We ran ωB97M-V//ωB97X-D3(BJ) on the gas-phase reaction MoCl5 + SiF(OSiH3)3 → MoCl4F + SiCl(OSiH3)3 (second reactant: a molecular model of a fluoride; surface modeled: silica) (remark: not checked against measurements) and found that its Gibbs energy of reaction at 100 °C and 1 bar is 30.8 kJ/mol, its Gibbs energy of reaction at 200 °C and 1 bar is 30.3 kJ/mol, its Gibbs energy of reaction at 300 °C and 1 bar is 30.0 kJ/mol and its Gibbs energy of reaction at 400 °C and 1 bar is 29.6 kJ/mol.